Calculated properties

MgBaN4 (C2, #5) was studied in MS-PBEl, where its calculated Eg equals 0.00 eV.